Compound, Space group, System, Theory, Remark, Result
tetragonal LaYPd6, P4/mmm, "point defect Zr(Y), substitution level 1/4", r2SCAN, doubtful, substitution energy 0.07 eV
monoclinic AgCuAl, P2_1/m, "(001) facet, d_slab = 8.2 Å", r2SCAN, -, mean distance to the nearest neighbour 2.562 Å; distance between the film's outermost nuclei 6.668 Å; shortest distance between two atoms 2.531 Å
BaSrPd2P2, P-3m1, "As substituting for P, 1 in 8", BEEF-vdW, -, density of states within about 0.4 eV of the Fermi level 0.571 states/eV per atom
tetragonal NbSiSb, P4/nmm, "(100) facet, d_slab = 5.4 Å", AM05, doubtful: it includes the strain energy of another functional's geometry, surface energy 1.92 J/m2